{"formula": "HfZrMo2W2", "sg": "Imm2", "xc": "optB88-vdW", "remark": "doubtful: it includes the strain energy of another functional's geometry", "formation energy [eV per atom]": -0.1}
{"formula": "ScInSi2O7", "sg": "C2", "xc": "MACE-MPA-0 (machine-learned potential)", "bulk modulus [GPa]": 150}
{"formula": "CdSnS2", "sg": "R3m", "case": "two-dimensional (2D) nanosheet, 2 layers thick", "xc": "r2SCAN+D3(BJ)", "cleavage energy [J/m²]": 0.3}
{"formula": "Na6AuCuO4", "sg": "Cmmm", "case": "neutral Na vacancy (site 3 of 4), 48-atom cell, from the pure elements", "xc": "RPBE", "remark": "doubtful: it includes the strain energy of another functional's geometry", "formation energy [eV]": 2.3}
{"formula": "HfCoNiSi2(010) slab", "sg": "C2/m", "case": "3.7 Å thin film", "xc": "DFT-PBEsol", "remark": "doubtful", "density of states within about 0.2 eV of the Fermi level [states/eV per atom]": 0.697}
{"formula": "InGa6AlN8", "sg": "P-42m", "case": "neutral vacancy on the Ga sublattice (V_Ga) (site 2 of 3), 32-atom simulation cell, with respect to the elemental phases", "xc": "PET-OMat-S (machine-learned potential)", "formation energy [eV]": 6.9}
{"formula": "ordered Cd0.5Zn0.5Cl2", "case": "two-dimensional (2D) nanosheet", "xc": "revPBE+D3", "ionization potential [eV]": 7.9}
{"formula": "zircon-type yttrium orthoarsenate(110) slab", "case": "5.0 Å thin film", "xc": "HSE06@PBE", "theoretical smallest direct gap [eV]": 5.500}
{"formula": "SrPtZnGa(11-20) slab", "sg": "R3m", "case": "8.7 Å thin film", "xc": "DFT-PBEsol", "mean distance to the nearest neighbour [Å]": 2.646, "distance between the film's outermost nuclei [Å]": 6.915, "shortest distance between two atoms [Å]": 2.462}
{"formula": "CuO (copper(II) oxide)", "sg": "P42/mmc", "case": "(101) surface plane, 7.7 Å thin film", "xc": "DFT (LDA)", "density of states within about 0.2 eV of the Fermi level [states/eV per atom]": 0.723}
{"formula": "C15 TaCo2", "sg": "Fd-3m", "case": "Mo on the Ta site (Mo_Ta), with 25% molybdenum", "xc": "DFT-PBE", "density of states within about 0.4 eV of the Fermi level [states/eV per atom]": 1.549, "spin polarisation near the Fermi level [%]": -9.03, "largest spin moment on one atom [μB]": 0.299}
{"formula": "GaAl2N3", "sg": "Cm", "xc": "DFT (LDA)", "remark": "doubtful: it includes the strain energy of another functional's geometry", "formation energy [eV per atom]": -1.4}
{"formula": "ordered Cs0.25Rb0.75Au", "sg": "Im-3m", "xc": "DFT-r2SCAN", "formation energy [eV per atom]": -0.3}
{"formula": "reidite (zirconium orthosilicate)", "xc": "DFT-PBE", "theoretical smallest direct gap [eV]": 4.257}
{"formula": "Ta4SeS", "sg": "P4mm", "case": "P substituting for S, 1 in 4", "xc": "DFT-PBEsol", "lattice constant a [Å]": 3.328, "lattice constant c [Å]": 9.334, "mean distance from the doped site to its 5 nearest neighbours [Å]": 2.566, "change in volume per atom [%]": -0.993}
{"formula": "beta-cuprous mercuric iodide(101) slab", "sg": "I-42m", "case": "11.1 Å thin film", "xc": "DFT-PBE", "ionization potential [eV]": 5.3}
{"formula": "LiGaTe2 (lithium gallium ditelluride)", "sg": "R3m", "case": "(11-20) surface plane, 19.8 Å thin film", "xc": "DFT-r2SCAN", "ionization potential [eV]": 5.3}
{"formula": "WMo2C3(11-20) slab", "sg": "P-6m2", "case": "7.2 Å thin film", "xc": "DFT (LDA)", "mean distance to the nearest neighbour [Å]": 2.093, "distance between the film's outermost nuclei [Å]": 5.572, "shortest distance between two atoms [Å]": 2.013}
{"formula": "AuGaTe2(11-20) slab", "sg": "R3m", "case": "6.8 Å thin film", "xc": "DFT-PBE", "electron affinity [eV]": 4.6}
{"formula": "WAl5", "sg": "P6322", "case": "neutral vacancy on the W sublattice (V_W), supercell of 36 atoms", "xc": "DFT-PBE", "mean outward shift of the defect site's first shell of neighbours [Å]": -0.001, "largest shift of a host atom [Å]": 0.052}
{"formula": "tetragonal tungsten silicide", "case": "neutral H interstitial defect (H_i), 27-atom simulation cell, -2.4% equibiaxial strain parallel to (001)", "xc": "DFT-PBE", "largest shift of a host atom [Å]": 0.149}
{"formula": "NiSbS (nickel antimonide sulfide)", "sg": "P213", "xc": "DFT-PBEsol", "density of states within about 0.4 eV of the Fermi level [states/eV per atom]": 0.454}
{"formula": "rutile titania(100) slab", "case": "9.2 Å thin film", "xc": "DFT-r2SCAN", "remark": "doubtful: it includes the strain energy of another functional's geometry", "surface energy [J/m²]": 1.0, "experimental value": "TiO2 (rutile, P42/mnm): mean surface energy = 2.2 J/m² (anhydrous surface)"}
{"formula": "MnP-type nickel monogermanide", "xc": "DFT-PBEsol", "density of states within about 0.4 eV of the Fermi level [states/eV per atom]": 0.309}
{"formula": "Si2C (disilicon carbide)", "sg": "C2221", "case": "(010) surface plane, 3.7 Å thin film", "xc": "DFT-PBE", "surface energy [J/m²]": 0.9}
{"formula": "K6Si2O7", "sg": "P21/c", "xc": "DFT-PBEsol", "formation energy [eV per atom]": -2.2}
{"formula": "AuAg3", "sg": "Cmmm", "case": "neutral N interstitial defect (N_i), supercell of 32 atoms", "xc": "DFT (LDA)", "remark": "doubtful", "density of states within about 0.4 eV of the Fermi level [states/eV per atom]": 0.301}
{"formula": "GaAlAsP", "sg": "Pmc21", "xc": "DFT-PBEsol", "mean distance from P to its 4 nearest neighbours [Å]": 2.369}
{"formula": "ordered In0.25Ga0.75S", "sg": "P3m1", "xc": "HSE03", "theoretical widest gap near the Fermi level [eV]": 1.964, "theoretical gap between filled and empty levels [eV]": 1.964}
{"formula": "B27 titanium monosilicide", "xc": "DFT-PBE", "volume [Å³ per atom]": 15}
{"formula": "Pb3SiGe2Cl18", "sg": "R32", "xc": "HSE06@PBE", "theoretical band gap [eV]": 3.1}
{"formula": "TiSnS4", "sg": "C2/m", "case": "sheet, 1 layer", "xc": "PBE+D3(BJ)", "cleavage energy [J/m²]": 0.4}